Simulation summary

HISS gives Cu_Ga-H complex near the a-SiO2/a-InGaZnO4 interface (2.8 Å into the amorphous InGaZnO4 from interface 1) (remark: one site in one model; involves a charge at which the stack's own anions bond to each other; not checked against measurements) a (+2/0) charge transition level above the VBM of amorphous InGaZnO4 of 1.36 eV.
PBEsol ΔSCF on r²SCAN+rVV10 geometries predicts that a C atom (bonded to 3 H and C) of intact adsorbed (1,5-cyclooctadiene)(ethylcyclopentadienyl)iridium on Ir(111)-(2×2) with 0.25 ML of O in fcc sites (coverage 0.98 per nm²) (remark: its lab check passed, but had no case like this; the hole is probably overscreened in this small cell) has a C 1s core-level binding energy (CLBE, Fermi-level reference, aligned to one measured peak) of 284.90 eV.
r²SCAN on HSE06 geometries predicts that a Ca(Al)-Ge(Al) pair in aluminium nitride (charge +1, spin 1/2, about C1 symmetry, nucleus: N with 3 Al at 1.90 to 1.94 Å and 1 Ca at 2.21 Å, with the most spin) (remark: in a test radical the isotropic part was over 25% off the all-electron value) has a ¹⁴N isotropic hyperfine coupling constant of 43.3 MHz and a ¹⁴N dipolar HFCC A_dip (A∥ = A_iso + 2A_dip) of 34.2 MHz.
r²SCAN+rVV10 predicts that Mg-substituted ZnS in the rocksalt structure (Mg cation-site fraction 33.3%) (stress-free, one quasi-random Zn32Mg16S48 cell) has a V/N_cation of 33.08 Å³.
r²SCAN+rVV10//rev-vdW-DF2 gives the reaction Ru(acac)2(CO)2* → Ru(acac)(CO)2* + acac* on Al-terminated RuAl(100) precovered with 1.9 acac per nm² (1.61 nm² cell, acac: acetylacetonate) (remark: the same calculation in rev-vdW-DF2 missed its lab check on clean surfaces' barriers; an adsorbed state may be short-lived; the barrier may be far too high, as the path may not begin at the reactant's lowest pose) a barrier height from the adsorbed reactant to the transition state of 1.32 eV.
PBE0-D3(BJ)/SMD//B3LYP-D4 gives the aqueous cleavage of the Si-C bond of Si(OH)3-CH3 (a cluster model of a low-k organosilicate) by water (6 further explicit waters, in pure water, dissociative path) (remark: this method missed its lab check) a maximum Gibbs energy rise from the reactants or any minimum to a later transition state at 25 °C of 181.3 kJ mol⁻¹ and a log10 of the Eyring rate constant per bond (s⁻¹) in pure water at 25 °C of -19.0.
DD-r²SCAN gives Ca on Zr's site next to Cl on O's site in monoclinic ZrO2 (space group P21/c) (in its lowest form at each charge) (remark: the supercell may bias an open shell's anisotropy; unreliable, as a carrier is only weakly bound; not checked against measurements) a dΔE_f/dε for (001) in-plane biaxial strain (positive in tension), q = -2, εF = 0 at the VBM of -445 meV/% and a rate of change of formation energy with axial tensile strain, stress applied along [100] only, charge -2, electron chemical potential at the valence band maximum of -142 meV/%.
PBE0-D3(BJ)//ωB97X-D3(BJ) predicts that the ligand redistribution RuOF4(g) + Al(CH3)2Cl(g) → RuOClF3(g) + Al(CH3)2F(g) (remark: not checked against measurements) has a singlet TS enthalpy at 298 K with respect to the isolated reactants (step 2 of 2) of -76.3 kJ mol⁻¹.
r²SCAN-D4//ωB97X-D3(BJ) gives the homogeneous gas-phase reaction of the Hf(N(CH3)2)4 precursor with SiH2Cl2 (silylated product Hf(N(CH3)2)3(SiHCl2), byproduct HN(CH3)2) (remark: not checked against measurements; part of the path wasn't followed, so the barrier may be higher) a singlet TS enthalpy at 298 K with respect to the isolated reactants (step 1 of 2) of 52.5 kJ mol⁻¹.
r²SCAN + T-matrix and Boltzmann transport predicts that P on O's site in ZnInGaO4 (space group R3m) (ordered model, (3 Ga + 1 Zn)-coordinated O site, charge -1, no free-carrier scattering, 1e20 defects/cm³) (remark: this method missed its lab check on dopants that give free carriers; the defect's scattering is probably a little low; the real, disordered material conducts heat much less well) has a lattice contribution to the thermal conductivity in the c direction at 300 K of 13.3 W m-1 K-1.
ωB97M-V//ωB97X-D3(BJ) gives the reaction Cr(C6H6)(CO)3(g) → Cr(C6H6)(CO)2(g) + CO(g) (remark: not checked against measurements; the double hybrid and the other functionals disagree; a ground state's spin is unsure) a D_0 of 1.75 eV.
DD-PBE0 on HSE06 geometries predicts that Al on Si's site next to P on Si's site in ZrSiO4 (space group I41/amd) (charge +1, spin 1/2, about Cs symmetry) has a total spin population on the Al atoms of -0.01 electrons, a total spin population on the O atoms of 1.03 electrons, a total spin population on the P atoms of 0.00 electrons, a total spin population on the Si atoms of 0.00 electrons and a total spin population on the Zr atoms of -0.02 electrons.
DD-PBE0 on HSE06 geometries predicts that a B(Si)-C(N) pair in sinoite (disilicon dinitride oxide) (charge -1, spin 1/2, about C1 symmetry, nucleus: Si with 1 O at 1.64 Å, 2 N at 1.73 to 1.74 Å and 1 C at 1.81 Å, 1.81 Å from the atom with the most spin) has a site spin magnetisation (Voronoi-cell integration) of 0.025 electrons.
DFT-HSE06 gives an Al(Si)-Sc(Si) pair in 4H-carborundum (4H polytype, charge -1, spin 1/2, on the hexagonal site of Si and the quasi-cubic site of Si, about Cs symmetry, nucleus: Si with 4 C at 1.85 to 1.91 Å, 3.36 Å from the atom with the most spin, mean of 2 alike) (remark: the isotropic part lacks core polarization) a Si-29 contact hyperfine constant of 1.35 MHz and an anisotropic HF interaction constant b for ²⁹Si (defined by A∥ = a + 2b) of -0.39 MHz.
LAK on r²SCAN geometries gives an O atom (bonded to 2 In and 2 Zn; 3.96 Å from the defect) at an O vacancy (charge 0; the missing O was bonded to 2 In and 1 Zn; nearest metals Zn at 1.6 Å, In at 1.7 Å, In at 1.8 Å, In at 3.3 Å and Zn at 3.6 Å) in amorphous indium-zinc oxide (1:2 In:Zn) (remark: such values missed their lab check; a learned potential made the glass) a C_Q(¹⁷O) of 3.20 MHz.
DD-r²SCAN predicts that a La(Al) center in alpha-aluminum(III) oxide (space group #167) (in its lowest form at each charge) (remark: not checked against measurements) has a relaxation volume at charge +1, Fermi level at the top of the valence band of 18.8 Å³ and a defect relaxation volume in charge state +1 at EF = E_CBM of 26.9 Å³.